First-principles data

Task: estimate the PET-MAD-S 1.6 (machine-learned potential) result for tetragonal In2PSb (P-4m2).
Answer: bulk modulus B0 52 GPa

Q: What does GGA-PBE give for tausonite (strontium titanate)?
A: The bulk modulus B0 is 170 GPa.
As measured, it has a bulk modulus of 176 GPa.

Q: What does PET-OMat-S (machine-learned potential) give for Mn2HgTe3 (Imm2) (remark: not the ground state)?
A: The bulk modulus B0 is 35 GPa.

Q: What does GGA-PBEsol give for tetragonal RuNiAl2 (P4/mmm)?
A: The bulk modulus B0 is 192 GPa.